Compound & Space group & Case & Functional & Remark & Result \\
\hline
GdAuZn2 & Cmcm & - & r2SCAN meta-GGA & - & magnitude of the Au quadrupole coupling constant 168 MHz; highest NQR transition frequency for Au 94.2 MHz \\
Te2SO7 & Pmn21 & V on Te's site & r2SCAN+rVV10 with HSE06 band edges & further charges may be stable & charge-state transition level (+/0) referenced to the VBM 1.99 eV; charge-state transition level (+/0) under the CBM 2.97 eV; charge-state transition level (0/−) referenced to the VBM 2.49 eV; charge-state transition level (0/−) under the CBM 2.47 eV \\